DFT results

DFT-PBEsol gives the band of the symmetric N-H stretch of weakly hydrogen-bonded NH2 bonded to Si (the lower in wavenumber of 2 such; one mode per cell) at the reacting site before the step N-H* + Hf(NEtMe)4 → N-Hf(NEtMe)3* + HNEtMe on α-cristobalite SiO2(101) with a surface NH2 density of 4.9 nm⁻² (in-plane cell area of 1.6 nm²) (remark: one of several forms of this termination) a mean length of the bonds involved in the stretch of 1.033 Å.
r²SCAN+rVV10 gives the band of the O-H stretch of OH bonded to two Al (the higher in wavenumber of 2 such; 3 modes per cell) at the reacting site before the step O-H* + SiCl4 → O-SiCl3* + HCl on OH-terminated α-Al2O3(0001) with 15.3 bridging OH nm⁻² (in-plane cell area of 1.4 nm²) a mean length of the bonds involved in the stretch of 0.957 Å and a Cartesian harmonic force constant k coupling the two atoms along their bond of 51.1 eV/Å².